Calculated properties

Compound	Space group	Case	Functional	Theoretical energy band gap [eV]
Ag2SiTe3	Cmc2_1	-	MGGAC	1.3
CaFeNiSi2(100) surface	I-4m2	7.7 Å thick film	PBEsol+DMFT	0.0
HfScNbB6	P-6m2	-	HSE06	0.0
AuInO2	R-3m	-	GGA-PBEsol	0.0
InNbO4	I4_1/a	-	DD-r²SCANH	4.3
Hf3NbRh12	Im-3m	-	TM	0.0
HfIr2Zn	Fm-3m	(110) surface, 11.0 Å film	HSE06	0.0
Y3Sc7(100) surface	C2/m	8.3 Å thick film	HISS	0.0
AuCu I(101) surface	-	19.9 Å thick film	r²SCAN+SOC	0.0
RbNa2Bi(110) surface	Fm-3m	11.3 Å thick film	HSE06	0.4
Heusler TiPd2Al(110) surface	Fm-3m	19.7 Å thick film	HISS	0.0
Cu3Sn2Bi(10-10) surface	P6_3/mmc	3.6 Å thick film	GGA-PBEsol	0.0
Sr2ZnSb2	Cmc2_1	-	r²SCAN	0.8
Y2PdGa	P4/mmm	(110) surface, 12.4 Å film	HISS	0.0
Ce2N2Se(10-11) surface	P-3m1	15.1 Å thick film	HSE06	1.6
Sn2Ge2RuP4	P1	-	HSE06	1.4
Y2FeC2(001) surface	C2/m	5.6 Å thick film	HSE12s	0.0
TiAu2Al(110) surface	Fm-3m	11.3 Å thick film	HSE06	0.0
PoHgSe2	C2/m	isolated sheet, 3L	r²SCAN+D3(BJ)	0.8
Cs2PuO2Br4	C2/m	-	HSE12s	2.4
CaScHf2N4	Imma	(110) surface, 11.4 Å film	HSE06	0.0
MgZn2P2	-	(11-20) film, about 8 Å thick (on the ordered crystal's own axes), with Be for the outermost Zn	HSE06	1.9
MgV2Rh3	P4/mmm	(110) surface, 8.0 Å film	HSE12	0.0
CrWCN(11-20) surface	P3m1	5.6 Å thick film	PBEsol+DMFT	0.0